First-principles data

At the r²SCAN level, orthorhombic Fe₄RhIr₃ [#47] (remark: metallic, and in good metals electrons carry most of the heat) shows a ratio of bulk to shear moduli (K/G) of 2.61, a longitudinal sound velocity of 5.15 km/s, a transverse sound velocity of 2.59 km/s, an average elastic wave velocity vm of 2.91 km/s, a θ_Debye of 365 K and a κph,min of 1.0 W m-1 K-1.
At the r²SCAN+U level, SrFe3(P2O7)2 [P21/c] shows a ratio of bulk to shear moduli (K/G) of 1.97, a longitudinal sound velocity of 6.48 km/s, a transverse sound velocity of 3.56 km/s, an average elastic wave velocity vm of 3.97 km/s, a θ_Debye of 519 K and a κph,min of 1.5 W m-1 K-1.